{"formula": "AlB2-type NbB2", "sg": "P6/mmm", "case": "+1.6% biaxial strain in the (10-10) plane", "xc": "GGA-PBEsol", "remark": "without LO-TO splitting", "maximum zone-center phonon frequency (no LO-TO splitting) [1/cm]": 822}
{"formula": "Cr2YSiP", "sg": "I4mm, tetragonal", "xc": "GGA-PBEsol", "remark": "not the ground state; without LO-TO splitting", "maximum zone-center phonon frequency (no LO-TO splitting) [1/cm]": 404}
{"formula": "Pb4SSe2Te", "sg": "R3m, rhombohedral", "case": "+3% biaxial strain in the (11-20) plane", "xc": "GGA-PBEsol", "remark": "without LO-TO splitting", "maximum zone-center phonon frequency (no LO-TO splitting) [1/cm]": 191}
{"formula": "Y3SbSe2", "sg": "Immm, orthorhombic", "case": "on the lattice of Y3SbTe2", "xc": "r²SCAN", "remark": "without LO-TO splitting", "maximum zone-center phonon frequency (no LO-TO splitting) [1/cm]": 179}
{"formula": "Sr3BaO4", "sg": "Pm-3m, cubic", "xc": "rigid-ion Morse (force field)", "remark": "without LO-TO splitting", "maximum zone-center phonon frequency (no LO-TO splitting) [1/cm]": 443}
{"formula": "NaBrF2", "sg": "P63/mmc, hexagonal", "case": "at 16 GPa", "xc": "r²SCAN", "remark": "without LO-TO splitting", "maximum zone-center phonon frequency (no LO-TO splitting) [1/cm]": 616}
{"formula": "MoSiGe", "sg": "P3212, trigonal", "case": "+1.5% biaxial strain in the (0001) plane", "xc": "r²SCAN", "remark": "without LO-TO splitting", "maximum zone-center phonon frequency (no LO-TO splitting) [1/cm]": 358}
{"formula": "V5WN3", "sg": "P3m1, trigonal", "xc": "MACE-MPA-0 (machine-learned potential)", "remark": "without LO-TO splitting", "maximum zone-center phonon frequency (no LO-TO splitting) [1/cm]": 514}
{"formula": "ScAlN2", "sg": "C2/m, monoclinic", "xc": "GGA-PBEsol", "remark": "without LO-TO splitting", "maximum zone-center phonon frequency (no LO-TO splitting) [1/cm]": 760}
{"formula": "scandium monotelluride", "sg": "P63/mmc, hexagonal", "case": "at 1.5 GPa", "xc": "GGA-PBEsol", "remark": "without LO-TO splitting", "maximum zone-center phonon frequency (no LO-TO splitting) [1/cm]": 241}
{"formula": "Cd3SeTe2", "sg": "P-4m2, tetragonal", "xc": "r²SCAN", "remark": "without LO-TO splitting", "maximum zone-center phonon frequency (no LO-TO splitting) [1/cm]": 178}
{"formula": "H3S2", "sg": "P1", "case": "at 1.5 GPa", "xc": "PBEsol+D3", "remark": "without LO-TO splitting", "maximum zone-center phonon frequency (no LO-TO splitting) [1/cm]": 2497}
{"formula": "Zn2HgCd3S6", "sg": "P3m1, trigonal", "xc": "GGA-PBEsol", "remark": "without LO-TO splitting", "maximum zone-center phonon frequency (no LO-TO splitting) [1/cm]": 327}
{"formula": "MgAu2O4", "sg": "I41/a", "xc": "GGA-PBEsol", "remark": "without LO-TO splitting", "maximum zone-center phonon frequency (no LO-TO splitting) [1/cm]": 623}
{"formula": "SrBaNa2P2", "sg": "P-4m2, tetragonal", "xc": "GGA-PBEsol", "remark": "without LO-TO splitting", "maximum zone-center phonon frequency (no LO-TO splitting) [1/cm]": 224}
{"formula": "Ga2InAl2As5", "sg": "Cm, monoclinic", "case": "+1.2% biaxial strain in the (010) plane", "xc": "r²SCAN", "remark": "without LO-TO splitting", "maximum zone-center phonon frequency (no LO-TO splitting) [1/cm]": 354}
{"formula": "AlIn3N2As2", "sg": "R3m, rhombohedral", "xc": "GGA-PBEsol", "remark": "without LO-TO splitting", "maximum zone-center phonon frequency (no LO-TO splitting) [1/cm]": 527}
{"formula": "CsTaO3", "sg": "Cmmm", "xc": "GGA-PBEsol", "remark": "without LO-TO splitting", "maximum zone-center phonon frequency (no LO-TO splitting) [1/cm]": 697}
{"formula": "ZnPtCoTa", "sg": "I-4m2, tetragonal", "xc": "r²SCAN", "remark": "without LO-TO splitting", "maximum zone-center phonon frequency (no LO-TO splitting) [1/cm]": 219}
{"formula": "CdPb4S3Se2", "sg": "I4mm, tetragonal", "case": "+1.5% biaxial strain in the (110) plane", "xc": "MACE-MPA-0 (machine-learned potential)", "remark": "without LO-TO splitting", "maximum zone-center phonon frequency (no LO-TO splitting) [1/cm]": 219}
{"formula": "Li3UO4", "sg": "I4/mmm", "case": "+2% uniaxial strain along [100]", "xc": "PET-OMat-S (machine-learned potential)", "remark": "without LO-TO splitting", "maximum zone-center phonon frequency (no LO-TO splitting) [1/cm]": 598}
{"formula": "CoTeI", "sg": "Pmmn, orthorhombic", "case": "+0.8% uniaxial strain along [100]", "xc": "LDA", "remark": "without LO-TO splitting", "maximum zone-center phonon frequency (no LO-TO splitting) [1/cm]": 254}
{"formula": "MgIn2Se4", "sg": "I-42m", "case": "+0.8% biaxial strain in the (110) plane", "xc": "HISS", "remark": "without LO-TO splitting", "maximum zone-center phonon frequency (no LO-TO splitting) [1/cm]": 281}
{"formula": "MoHfSe3Te", "sg": "P3m1, trigonal", "case": "on the lattice of TiMoSe3Te", "xc": "r2SCAN+rVV10", "remark": "without LO-TO splitting", "maximum zone-center phonon frequency (no LO-TO splitting) [1/cm]": 312}